We ran r2SCAN + spin-orbit coupling on GaMn2C MAX phase (space group P6_3/mmc, hexagonal) and found that its Mn orbital magnetic moment (spin quantization axis along c) is 0.019 μ_B and its manganese orbital moment m_orb for S ∥ a is 0.027 μ_B.
We ran r2SCAN + spin-orbit coupling on IrFeBaAs2 (space group I-4m2, tetragonal) and found that its Fe orbital magnetic moment (spin quantization axis along c) is -0.008 μ_B and its μ_orb of Fe (spins ∥ [110]) is 0.096 μ_B.
We ran r2SCAN + spin-orbit coupling on Ir2CoV (space group P4/mmm, tetragonal) and found that its Co orbital magnetic moment (spin quantization axis along c) is 0.055 μ_B and its cobalt orbital moment m_orb for S ∥ a is 0.035 μ_B.
We ran r2SCAN + spin-orbit coupling on Y2CoNi3As4 (space group P-4m2) and found that its Y orbital magnetic moment (spin quantization axis along c) is -0.003 μ_B and its yttrium orbital moment m_orb for S ∥ a is -0.004 μ_B.